low quartz (SiO$_2$), P$_\text{Si}$–V$_\text{O}$ complex, charge 0, spin 1/2, about C1 symmetry, nucleus: O with 1 P at 1.60 Å and 1 Si at 1.63 Å, 3.43 Å from the atom with the most spin by DD-PBE0 on HSE06 geometries -> isotropic ¹⁷O hyperfine constant A$_{iso}$ 4.90 MHz, ¹⁷O anisotropic hfi parameter (A∥ − a)/2 -3.54 MHz, nuclear quadrupole coupling constant of ¹⁷O -7.77 MHz, N↑ − N↓ in the atom's Voronoi cell 0.020 electrons